{"compound": "NiAs-type VP", "method": "RPBE", "remark": "doubtful: a missing or small moment may come from starting with too little spin, or none", "D(E) averaged from about 0.4 eV below to about 0.4 eV above EF [states/eV per atom]": 0.692}
{"compound": "YSc2N3", "space_group": "P-3m1", "system": "-3% biaxial strain in the (0001) plane", "method": "GGA-PBEsol", "unit-cell edge length a [angstrom]": 3.159, "unit-cell parameter c [angstrom]": 8.090, "crystal density [g/cc]": 5.245, "mean nearest-neighbor separation [angstrom]": 2.252, "minimum first-shell coordination distance d_min of Sc [angstrom]": 2.234, "d_max from Sc to its first coordination shell [angstrom]": 2.235}
{"compound": "tantalum tungsten titanium oxide (Ta₂WTiO₈)", "space_group": "Pm", "method": "revTPSS", "D(E) averaged from about 0.4 eV below to about 0.4 eV above EF [states/eV per atom]": 0.455}
{"compound": "copper cobalt manganese oxide (Cu₂CoMnO₄)", "space_group": "I4̄m2", "system": "+0.5% biaxial strain parallel to (001)", "method": "GGA-PBEsol", "lattice strain Δd/d0 of the (001) planes [%]": -0.695}